## Ta diffusion along the Σ9 (221)[1-10] symmetric tilt grain boundary in fcc Cu
RPBE results
remark: the same calculation in r2SCAN missed its lab check
E_a along [1-10], with any defect formation energy included: 1.11 eV
E_a along [11-4], with any defect formation energy included: 1.17 eV